Computed values

Pb2ZrSnO6 (space group P4mm) by GGA-PBEsol => harmonic mean of the directional hole effective masses 0.663 m_0
ScAgTi2O6 (space group I-42m) by LDA => cell volume per atom 10.3 Å³/atom
ordered K0.5Li0.5TaO3 (space group Pmm2) by GGA-PBEsol => lowest ω_opt(Γ) (< 0 if imaginary) 75.07 cm^-1
dilithium metasilicate (space group Cmc2_1), (100) biaxial strain, ε_∥ = -2.4%, ε_⊥ = 0 by LDA => energy relative to the unstrained structure 8.178 meV/atom, mean in-plane stress (negative in compression) -5.450 GPa
AlRhCo2 (space group R-3m) by GGA-PBEsol => formation energy -0.07 eV per atom
ordered AlAs0.5Sb0.5 (space group F-43m), (001) biaxial strain, ε_∥ = -1.5%, ε_⊥ = 0 by HSE06@PBE => computed bandgap 1.22 eV
Ti3W3Al2C4 (space group P-3m1), biaxially strained by -0.75% in the (10-10) plane by PET-MAD-S 1.6 (machine-learned potential) => cell volume per atom 12.3 Å³/atom
Ba3Zr2O7 (space group I4/mmm) by GGA-PBE => C33 205.0 GPa, C44 53.17 GPa, Poisson's ratio (Hill) 0.268, longitudinal wave velocity of the polycrystalline aggregate 5.875 km/s, polycrystalline transverse sound velocity 3.309 km/s, θ_D from elastic constants 431.9 K
HfCoNi2Si4 (space group Pm), ε_[100] = +0.8%, uniaxial by GGA-PBE => longest Hf–neighbour distance in the first coordination sphere 3.425 Å, average transverse strain -0.296 %
O (space group P3221) by r²SCAN+D3(BJ) (remark: doubtful) => average electron effective mass 3.05 m_0
SnPbSSe (space group Pm), -2.25% uniaxial deformation along [010], cell otherwise fixed by rev-vdW-DF2 => computed smallest direct gap 0.804 eV
Fe2CoPt2Cu3 (space group Pmm2) by PET-OMat-S (machine-learned potential) => lowest ω_opt(Γ) (< 0 if imaginary) 93.25 cm^-1
AgCuBr2 (space group P-4m2) by PBE+D3(BJ) => a 4.036 Å, lattice parameter c 5.777 Å, ρ 5.843 g cm⁻³, mean nearest-neighbor separation 2.649 Å
InB3N4 (space group C2/m), fixed GaB3N4 cell by r²SCAN+D3(BJ) => mean nearest-neighbor separation 1.557 Å, ⟨d_NN⟩ (In site, 3-fold coordination) 2.108 Å
PbSiPAs (space group R3m) by LDA (remark: without LO-TO splitting) => highest-frequency Γ mode without LO–TO splitting 531 cm^-1
SnGe2O6 (space group C2) by LDA (remark: doubtful: it relaxed to a cell whose proportions differ from the given one's by over 8%) => lowest ω_opt(Γ) (< 0 if imaginary) 117.3 cm^-1
MgZn5O6 (space group C222), ε_[001] = +1.5%, uniaxial by GGA-PBEsol => harmonic mean of the directional hole effective masses 0.513 m_0, energy relative to the unstrained structure 0.453 meV/atom, uniaxial stress σ (positive in tension) 0.874 GPa
W4MnFeB4 (space group P4/m) by SevenNet-l3i5 (machine-learned potential) => lowest ω_opt(Γ) (< 0 if imaginary) 99.52 cm^-1
IrCoNi2Si4 (space group Pm), -1.5% biaxial strain in the (001) plane by GFN1-xTB (tight binding) (remark: doubtful: it relaxed to a cell whose proportions differ from the given one's by over 8%) => cell volume per atom 13.6 Å³/atom
Pd3Fe2Ge4O14 (space group P321) by PBE+U => formation energy -1.35 eV per atom
RuWCN (space group P6_3mc) by MACE-MPA-0 (machine-learned potential) => cell volume per atom 10.1 Å³/atom
CdSnPSb (space group R3m) by PBE+D3(BJ) (remark: doubtful: it includes the strain energy of another functional's geometry) => formation energy -0.01 eV per atom
W3MoGeSi7 (space group Cm), +2.4% biaxial strain in the (001) plane by r²SCAN => N(E) within ~0.4 eV of E_F 0.121 states/eV per atom, mean in-plane stress (negative in compression) 11.37 GPa
ordered PbTi0.5Hf0.5O3 (space group P4/mmm) by optB86b-vdW => computed bandgap 2.34 eV